First-principles data

Calculations on N substituting for the Si atom at a dangling-bond site (three Si back bonds) near the SiO2/Si(001) interface (depth in Si = 0.8 Å, relative to interface 2) with HSE06 hybrid DFT (remark: one site in one model; one charge is only metastable; this method missed its lab check) yield an Et − Ev (0/-1), Si of 1.27 eV and an Et − Ev (-1/-2), Si of 1.54 eV.
With r2SCAN+rVV10 on rescaled rev-vdW-DF2 geometries, we obtain for a layer of atomic F on the Al-terminated RuAl(100) surface (5.6 F atoms/nm²) (remark: the same calculation in rev-vdW-DF2 missed its lab check on pure metals; has an imaginary mode, so a lower structure may lie near) a layer adsorption energy per F atom, referenced to HF(g) minus ½ H2(g), exothermic negative of -1.96 eV.
With r2SCAN on r2SCAN+rVV10 geometries, we obtain for a surface Hf atom (bonded to 6 O, and to N of the adsorbate; 0.9 Å below the adsorbate-free surface's top heavy atom) beside the adsorbed product of the step O-H* + Ta(NtBu)(NEt2)3 → O-Ta(NtBu)(NEt2)2* + HNEt2 on hydroxylated monoclinic HfO2 (001) facet with 7.6 μ-OH groups per nm² (adsorption density 0.95 nm⁻²) (remark: the product may have lower forms) a ground-state Bader charge of Hf of 2.63 e and a final-state partial charge on Hf from Bader analysis, including the charge of the core hole of 2.74 e.
Calculations on the sublimation 1/2 In2(C8H15N2)2(Me)4(s) → InC10H21N2(g) (C8H15N2 has SMILES CC(C)(C)N=C1CCC[N-]1) (molecular solid, space group: P21/c, formula units per primitive cell: 4, packing: hypothetical, from the Al analog) with r2SCAN-D4//rev-vdW-DF2 (remark: the same calculation in rev-vdW-DF2 missed its lab check on differences between like compounds; the real compound may be bridged, and far less volatile) yield a ΔE_sub (static, no vibrations) of 102.5 kJ/mol and a latent heat of sublimation at 298 K, estimated by subtracting 2RT from the static energy of 97.5 kJ/mol.
With r2SCAN on r2SCAN+rVV10 geometries, we obtain for a Ti atom (in Br2Ti; bonded to 2 Br, and to 2 O of the surface) of the adsorbed product of the step O-H* + O-TiBr3* → (O)2TiBr2* + HBr (earlier: TiBr4 binds at O-H and loses Br as HBr) on hydroxyl-covered anatase TiO2(001) with a terminal OH density of 4.7 × 10¹⁴ cm⁻² (adsorption density 0.78 nm⁻²) (remark: the real surface's full reconstruction is left out; the product may have lower forms) a ground-state Bader charge of Ti of 2.07 e, a final-state partial charge on Ti from Bader analysis, including the charge of the core hole of 1.82 e and a change in adsorbate Bader electron population from the ground state to the core-hole state (overestimates electron transfer) of 0.64.
With BEEF-vdW on rev-vdW-DF2 geometries, we obtain for an ordered monolayer of the carboxylic acid C9H18O2 (R-COOH → RCOO* + H*, R = octyl, H* on a surface anion) on pristine m-ZrO2(001) (Γ = 2.48 molecules nm⁻², 2/cell) (remark: this kind of calculation missed its lab check; such changes were mostly too negative; the surface may rebuild to a lower form; includes a rearrangement of the surface) a work function change upon coating (vacuum level shift, no band bending) of -1.35 eV.
With rev-vdW-DF2, we obtain for HCOOH* dissociation to CHOH* and O* on the Ir(111) surface at a Cp precoverage of 1.9 nm⁻² (slab area 1.61 × 10⁻¹⁴ cm² per cell) (remark: this method missed its lab check on clean surfaces' barriers; the layer has a lower arrangement that the search missed) an Ea from the adsorbed reactant of 0.77 eV and an activation barrier for the back reaction starting from separately adsorbed products of 0.61 eV.
Calculations on a Zn atom (bonded to 5 O; to 4 O without the defect; 3.97 Å from the defect) at an O vacancy (charge 0; the missing O was bonded to 1 In and 3 Zn; nearest metals In at 1.7 Å, Zn at 1.8 Å, Zn at 2.1 Å, Zn at 2.5 Å and In at 3.3 Å) in amorphous indium-zinc oxide (1:3 In:Zn) with LAK on r2SCAN geometries (remark: such values missed their lab check; a learned potential made the glass; it may ionize in a larger cell; the sign means little, as η is near 1) yield a ⁶⁷Zn quadrupole coupling C_Q (eQV_zz/h) of 19.0 MHz.
Calculations on an O atom (bonded to 1 In and 2 Ga; 3.69 Å from the defect) at interstitial H (charge +1; as a hydroxyl; nearest metals Ga at 2.3 Å, Ga at 2.4 Å, Ga at 2.7 Å, Ga at 2.8 Å and In at 2.9 Å) in amorphous indium-gallium oxide (1:1 In:Ga) with HSE06 on r2SCAN geometries (remark: such values missed their lab check; a learned potential made the glass) yield a NQCC C_Q for ¹⁷O of 5.55 MHz.
Calculations on the removal of one surface atom as ZrF4(g) on F-covered ZrN(100) at a coverage of 4.8 F atoms/nm², starting from the clean surface (periodic surface cell, 0.84 nm² in area) with rev-vdW-DF2//r2SCAN+rVV10 (remark: not checked against measurements; an upper bound) yield a removal energy at the easiest site found, with any ligands taken from the surface of 5.13 eV.
With PBEsol ΔSCF on r2SCAN+rVV10 geometries, we obtain for an Al atom (in C2H6Al; bonded to 2 C, and to O of the surface) of reacted AlMe3 (split into C2H7AlO (with OH from the slab, with no bond to the surface) and CH3 (on Si)) on Si0.5Ge0.5(100), with OH on each dimer's Si and H on its Ge, on alternate sides of the row (coverage 0.82 per nm²) (remark: not checked against measurements; one random arrangement of the alloy; other products may be lower) a core-level shift (CLS) of Al 2p3/2 relative to aluminum coordinated to 3 C in the free AlMe3 molecule of -1.61 eV.
Calculations on the reaction O-AlMe(OiPr)* + N2O → O-Al(OMe)(OiPr)* + N2 (oxidant's insertion; following O-H* + AlMe2(OiPr) → O-AlMe(OiPr)* + CH4; the grafted Al is bonded to one O and one OH of the surface) on hydroxylated α-phase Al2O3(0001) at 15.3 bridging OH per nm² (simulation box cross-sectional area: 1.37 nm2) with HSE06-D3(BJ)//r2SCAN+rVV10 (remark: not checked against measurements) yield an E_act (adsorbed reactants → TS) of 1.85 eV, a barrier height measured from the separated reactants of 1.47 eV, a transition-state energy relative to the adsorbed products of 4.98 eV and an overall barrier Eb (biggest climb from any state to a downstream state, up to and including desorption) of 1.85 eV.
With PBEsol on r2SCAN geometries, we obtain for an Ba atom inserted into amorphous Si2N2O (charge: 0, configurational average over supercells) (remark: not checked against measurements; a learned potential made the glass; the guest binds to a flaw of the glass in some cells; a lower path may be missing) a diffusion barrier for 10 Å of travel starting at the global-minimum site of 5.25 eV.
With PBEsol at r2SCAN's lattice, we obtain for a pair made of Zn replacing Ga and Si replacing Ga (ZnGa–SiGa) in monoclinic Ga2O3 (charge 0, at a 4-fold site of Ga, C1 symmetry, local vibrational mode: the 3rd highest of 4, mainly a stretch of O-Si) (remark: its lab check passed, but had no case like this; may lie within the host's longitudinal optical band) a harmonic vibrational wavenumber of 834 cm⁻¹.
With PBEsol ΔSCF on HSE06 geometries, we obtain for an O atom (bonded to 1 Al at 1.81 Å, 1 Ga at 1.97 Å and 1 In at 2.15 Å; 5.0 Å from the defect's centre; 0.2 Å into the amorphous Al2O3 from the interface) at an O vacancy (charge +2; at the interface) in a stack of Al2O3 on cation-terminated In0.5Ga0.5As(001) (remark: atoms' shifts narrowly missed their lab check; one small model of the interface; the alloy is an ordered stand-in; not converged with the cell's size) a core-level shift (CLS) of O 1s from its mean binding energy inside the pristine (defect-free) amorphous Al2O3 of -0.36 eV and an initial-state (IS) core-level shift ΔEIS of O 1s, with the mean binding energy inside the defect-free amorphous Al2O3 taken as zero of 1.10 eV.
With RPBE, we obtain for in-plane diffusion of the F interstitial within the (011) twin boundary in MnP-type NiSi (remark: not checked against measurements; some host atoms leave their sites in the lowest form; a path might leave an antisite behind) a lowest-direction migration energy relative to bulk of 0.02 eV and a migration barrier in the easiest direction minus the bulk's, plus the segregation energy of -0.50 eV.
Calculations on the third transition state in the aqueous cleavage of the Sn-N bond of SnF3-NHSn(OH)3 (a cluster model of the oxidised surface of a nitride of Sn) by HF2⁻ (3 further explicit waters, etchant at 1 mol/L, a path on which the metal first binds the new group; at this point: Sn-O forms, Sn-N breaks and H transfer) with ωB97M-V/SMD//B3LYP-D4 yield a Wiberg index of the scissile Sn–N bond to the leaving group of 0.12, a partial charge on the central Sn from IAO population analysis of 2.10 e, a q_IAO(leaving N) of -0.98 e and a Wiberg bond index of the forming Sn–O bond of 0.37.
Calculations on the reaction O-SiH2(SiH3)* + NH3 → O-SiH2(NH2)* + SiH4 (co-reactant's ligand exchange; following O-H* + Si3H8 → O-SiH2(SiH3)* + SiH4; the grafted Si is bonded to one O of the surface) on (101)-oriented alpha-cristobalite SiO2 with a silanol number of 4.9 OH/nm2 (all single silanols) (simulation box cross-sectional area: 1.63 nm2) with transition-state theory on r2SCAN+rVV10 (remark: this method missed its lab check on barriers; a higher saddle may lie on the way) yield a log10 of the barrier-crossing rate in s⁻¹ per vacant site from the gas phase at 100 °C and 1 Torr of -10.3, a log10 of the barrier-crossing rate in s⁻¹ per vacant site from the gas phase at 200 °C and 1 Torr of -7.7, a log10 of the barrier-crossing rate in s⁻¹ per vacant site from the gas phase at 300 °C and 1 Torr of -6.1, a log10 of the barrier-crossing rate in s⁻¹ per vacant site from the gas phase at 400 °C and 1 Torr of -4.9, a log10 of the rate constant (s⁻¹) for reaction from the adsorbed state at 100 °C of -9.8 and a log10 of the rate constant (s⁻¹) for reaction from the adsorbed state at 200 °C of -5.3.
Calculations on a regular Al atom (as a self-trapping site) near the interface of amorphous Al2O3 on amorphous InGa3Zn2O8 (1.8 Å into the amorphous Al2O3 from interface 1, at a site bonded to 4 O, Fermi level at the VBM of amorphous InGa3Zn2O8) with HISS (remark: one site in one model; not checked against measurements) yield an E_form in charge state q = 0, referenced to the as-built neutral configuration of 0.00 eV.
Calculations on the fourth transition state in the aqueous cleavage of the Si-O bond of SiF3-OZr(OH)3 (a cluster model of a silicate of Zr) by HF (3 further explicit waters, etchant at 1 mol/L, associative path; at this point: H transfer) with B3LYP-D4/C-PCM yield a Si–O_LG distance (LG: leaving group) of 1.821 Å and an abs(ν_imag) of 528 cm⁻¹.
Calculations on InAs (space group No. 216) (under [211] uniaxial tensile stress) with RPBE yield a true stress σ at a tensile strain of 1% of 0.64 GPa, a true stress σ at a tensile strain of 2.5% of 1.61 GPa, a true stress σ at a tensile strain of 5% of 3.11 GPa, a true stress σ at a tensile strain of 7.5% of 4.48 GPa, a true stress σ at a tensile strain of 10% of 5.69 GPa and a true stress σ at a tensile strain of 12.5% of 6.64 GPa.
With HSE06 ΔSCF on r2SCAN+rVV10 geometries, we obtain for a C atom (bonded to 3 H and N; C-N 1.49 Å; one of 2 alike) of intact adsorbed Hf(NMe2)4 on (0001)-oriented AlN with three-quarters of a monolayer of fluorine atoms, referenced to the topmost aluminum layer (adsorption density 1.00 nm⁻²) (remark: not checked against measurements; the slab has an unscreened polarization field; partly dissociated, with a bond stretched by over 18%; a bond of the surface opens) a core-level C 1s binding-energy shift relative to C bonded to 3 H and N in gaseous Hf(NMe2)4, a mean over 8 such atoms of 0.55 eV.
Calculations on Mg and Si co-doped wurtzite AlN (16.7% and 16.7% of cation sites, respectively) (biaxially strained (-3%) (0001) film, single Al32Mg8Si8N48 SQS, coherent polarization reversal through the layered hexagonal phase) with r2SCAN+rVV10 yield an average volume per cation in the transition-state structure of 19.40 Å^3, an axial ratio c/a of the saddle-point configuration of 1.622 and a calculated band gap (at the transition state) of 3.4 eV.
Calculations on an In atom (bonded to 5 O; 3.93 Å from the defect) at interstitial H (charge -1; as a hydroxyl; nearest metals Zn at 2.3 Å, Zn at 2.4 Å, Zn at 2.5 Å, Zn at 2.6 Å and In at 2.8 Å) in amorphous 2:1:3 indium-gallium-zinc oxide with LAK on r2SCAN geometries (remark: such values missed their lab check, which had only other elements; a learned potential made the glass; metals trap two of the electrons, and in HSE06 such forms are almost never as stable as charge +1; includes a lasting rearrangement of the glass) yield an indium-115 quadrupolar coupling C_Q of 387 MHz.
Calculations on the reaction CH3CH* → CH2CH* + H* on Al/Cu-terminated θ-CuAl2(101) with harmonic transition-state theory on optB88-vdW//rev-vdW-DF2 (remark: the same calculation in rev-vdW-DF2 missed its lab check on barriers) yield a log10 of the forward rate constant in s⁻¹ at 200 °C of 1.7, a log10 of the forward rate constant in s⁻¹ at 300 °C of 3.6, a log10 of the forward rate constant in s⁻¹ at 400 °C of 4.9 and a log10 kb (s⁻¹ per site, unit coverages) at 300 °C of 3.6.
With harmonic transition-state theory on optB88-vdW//rev-vdW-DF2, we obtain for the reaction (CH3)3CNH2* → (CH3)3CNH* + H* on Mo(110) precovered with 2.3 acac per nm² (1.75 nm² cell, acac: acetylacetonate) (remark: the same calculation in rev-vdW-DF2 missed its lab check on clean surfaces' barriers; the layer has a lower arrangement that the search missed; the barrier may be too high, as the path starts above the reactants' lowest state; any barrier to entering the layer is left out; may be too fast, as any rise to the separated fragments isn't counted) a log10(reaction probability per collision from the gas) at 300 °C, site blocking by the layer ignored of -5.7.
With ωB97M-V/SMD//B3LYP-D4, we obtain for the aqueous cleavage of the Si-P bond of Si(OH)3-PH2 (a cluster model of phosphorus-doped silicon) by HF (extra explicit waters: 3, etchant: 1 M, mechanism: associative) (remark: this method missed its lab check; the change with temperature is unreliable) an overall free-energy barrier ΔG‡ (80 °C, largest climb from the reactants or any earlier minimum) of 71.8 kJ/mol and a log₁₀(k_TST/s⁻¹) per bond (80 °C, [etchant] = 1 M) of 2.3.
Calculations on the Si–N bond-breaking reaction between H3PO4 and SiF3-NHSiH3 (silicon nitride in the cluster approximation) under aqueous conditions (no further explicit solvent waters, etchant at 1 M, associative pathway) with ωB97M-V/C-PCM//B3LYP-D4 (remark: this method missed its lab check; the change with temperature is unreliable; ωB97M-V's Si-N barriers are far below those from measured etch rates) yield a log₁₀(k_TST/s⁻¹) per bond (80 °C, [etchant] = 1 M) of 6.8 and a log₁₀(k_TST/s⁻¹) per bond (160 °C, [etchant] = 1 M) of 6.4.
With HISS + one-dimensional multiphonon theory with HSE06 coupling, we obtain for a pair made of S on a lattice site and B on a lattice site (SGe–BGe) in Ge (spin magnetic moments of 0 and 1 μB in charge states +1 and 0, respectively) (remark: such values missed their lab check badly, and real capture can be far faster) a direct multiphonon hole capture cross-section at 300 K, charge state 0 of 1.7e-15 cm².
Calculations on one adsorbed aluminum atom at a step with a triangular microfacet (B type) on the (111) surface of silver with transition-state theory on PBEsol with r2SCAN+rVV10's prefactor (remark: the same calculation in r2SCAN+rVV10 missed its lab check on barriers; the adatom is metastable, as it's lower once it enters or rearranges the surface) yield a hopping rate per path along the step edge, at its foot, at 25 °C of 3.5e+07 s⁻¹, a hopping rate per path along the step edge, at its foot, at 100 °C of 3.5e+08 s⁻¹, a hopping rate per path along the step edge, at its foot, at 250 °C of 4.8e+09 s⁻¹ and a hopping rate per path along the step edge, at its foot, at 400 °C of 2.1e+10 s⁻¹.
Calculations on one H trapped in an O vacancy in amorphous SnO2 (site-averaged) with HSE06 + transition-state theory with r2SCAN prefactors (remark: a learned potential made the glass; not checked against measurements; in r2SCAN it would probably ionise first at some sites; leaves out hops that are too fast for the theory, which lowers the mean) yield a log10 of the hop rate (s⁻¹) for the lowest-barrier jump of metal-bound H to form a hydroxyl, charge state +1, 100 °C of 1.7, a log10 of the hop rate (s⁻¹) for the lowest-barrier jump of metal-bound H to form a hydroxyl, charge state +1, 250 °C of 5.0 and a log10 of the hop rate (s⁻¹) for the lowest-barrier jump of metal-bound H to form a hydroxyl, charge state +1, 400 °C of 6.9.
Calculations on diffusion of hafnium along the Σ3 (111)[1-10] symmetrical tilt grain boundary in face-centered cubic copper with DFT (PBEsol) (remark: the same calculation in r2SCAN missed its lab check) yield a diffusion activation energy along [1-10], including any defect formation of 1.71 eV, a diffusion activation energy along [11-2], including any defect formation of 1.71 eV, an activation energy in the easiest direction minus the bulk value of -0.03 eV and an Ea,gb(min) − Ea,bulk + ΔE_seg of 0.01 eV.